DFT results

At the DFT (PBEsol) level, Mg2GeSiN4 in Pc shows a formation energy per atom of -1.01 eV/atom.

At the DFT (PBE) level, Fe6 Ge2 Si1 Sn3 in P3m1, no. 156 (remark: doubtful: it includes the strain energy of another functional's geometry) shows an alloy formation enthalpy from the P$\bar{6}$m2 parent compounds Fe$_2$SnGe and Fe$_2$SnSi of -6.607 meV per atom.

At the PBEsol+D3(BJ) level, the neutral selenium self-interstitial in orthorhombic SiSe$_2$ (36-atom supercell at +1.5% (100) epitaxial strain) shows a computed max. energy gap near E$_F$ of 1.403 eV and a computed energy of the lowest unoccupied state relative to the highest occupied state of 1.403 eV. Measurements on undoped SiSe2 (phase not stated) find a band gap of 2.4 eV.

At the DFT (PBE) level, a neutral vacant boron site in wurtzite BP (supercell of 36 atoms) (remark: doubtful: the moment doesn't fit the electron count, so bands are partly filled on this k-mesh) shows a computed max. energy gap near E$_F$ of 0.483 eV and a computed energy of the lowest unoccupied state relative to the highest occupied state of 0.000 eV. In the lab, undoped BP (F-43m) shows a band gap of 2.1 eV (indirect).